Ga2Se5 (space group #12) by rev-vdW-DF2 -> ΔE_vac across an isolated layer 0.00 eV